First-principles data

r²SCAN+rVV10 run on Ba₂ScInS₅ (space group Cmc2₁), at 600 K finished: frequency at 50% cumulative lattice thermal conductivity for 100 nm grains = 46 cm^-1, frequency at 90% cumulative lattice thermal conductivity for 100 nm grains = 131 cm^-1
r2SCAN run on Pr4O4Se3 (space group Amm2), at 300 K finished: frequency at 50% cumulative lattice thermal conductivity for 100 nm grains = 72 cm^-1, frequency at 90% cumulative lattice thermal conductivity for 100 nm grains = 337 cm^-1
r2SCAN run on Cu₃(PO₄)₂ (space group P-1), at 600 K finished: frequency at 50% cumulative lattice thermal conductivity for 100 nm grains = 100 cm^-1, frequency at 90% cumulative lattice thermal conductivity for 100 nm grains = 273 cm^-1
r²SCAN+rVV10 run on Cs₃Ac₃ThSe₈ (space group R-3m), at 600 K finished: frequency at 50% cumulative lattice thermal conductivity for 100 nm grains = 31 cm^-1, frequency at 90% cumulative lattice thermal conductivity for 100 nm grains = 83 cm^-1
r²SCAN+U run on CaLaCoNbO6 (space group Pc), at 300 K finished: frequency at 50% cumulative lattice thermal conductivity for 100 nm grains = 61 cm^-1, frequency at 90% cumulative lattice thermal conductivity for 100 nm grains = 244 cm^-1
r2SCAN run on Cu₂FeSiS₄ (space group I-42m), at 600 K finished: frequency at 50% cumulative lattice thermal conductivity for 100 nm grains = 50 cm^-1, frequency at 90% cumulative lattice thermal conductivity for 100 nm grains = 116 cm^-1
r2SCAN run on Li₅TaO₅ (space group C2/c), at 300 K finished: frequency at 50% cumulative lattice thermal conductivity for 100 nm grains = 72 cm^-1, frequency at 90% cumulative lattice thermal conductivity for 100 nm grains = 270 cm^-1
r²SCAN+U run on ZnNiO₂ (space group R-3m), at 300 K finished: frequency at 50% cumulative lattice thermal conductivity for 100 nm grains = 127 cm^-1, frequency at 90% cumulative lattice thermal conductivity for 100 nm grains = 289 cm^-1
r2SCAN run on wurtzite-stannite Li₂CdGeS₄, at 300 K finished: frequency at 50% cumulative lattice thermal conductivity for 100 nm grains = 45 cm^-1, frequency at 90% cumulative lattice thermal conductivity for 100 nm grains = 136 cm^-1
r²SCAN+U+rVV10 run on MgNi₃F₈ (space group R-3m), at 300 K finished: frequency at 50% cumulative lattice thermal conductivity for 100 nm grains = 102 cm^-1, frequency at 90% cumulative lattice thermal conductivity for 100 nm grains = 240 cm^-1
r²SCAN+rVV10 run on PtAsS₄ (space group C2/m), at 300 K finished: frequency at 50% cumulative lattice thermal conductivity for 100 nm grains = 71 cm^-1, frequency at 90% cumulative lattice thermal conductivity for 100 nm grains = 168 cm^-1
r²SCAN+rVV10 run on ZnInAsTe (space group R3m), at 600 K finished: frequency at 50% cumulative lattice thermal conductivity for 100 nm grains = 46 cm^-1, frequency at 90% cumulative lattice thermal conductivity for 100 nm grains = 99 cm^-1